Calculated properties

| crystal | symmetry | theory | result |
|---|---|---|---|
| Ca$_3$Au$_3$Sn | C2/m, #12 | DFT (r2SCAN) | Ca 3d contribution to N(E$_F$) in states per eV per Ca atom 0.39; Au 5d contribution to N(E$_F$) in states per eV per Au atom 0.067; Sn 5s contribution to N(E$_F$) in states per eV per Sn atom 0.044; Sn 5p contribution to N(E$_F$) in states per eV per Sn atom 0.79 |
| Ca$_2$Pd$_9$Ga$_3$ | C2/c, #15 | DFT (r2SCAN) | 4d orbital population per Pd atom (occupied states) 9.4; band center ε_4d − E$_F$ of occupied Pd states -2.94 eV; 4s orbital population per Ga atom (occupied states) 1.2; band center ε_4s − E$_F$ of occupied Ga states -6.99 eV; 4p orbital population per Ga atom (occupied states) 2.2; band center ε_4p − E$_F$ of occupied Ga states -3.50 eV |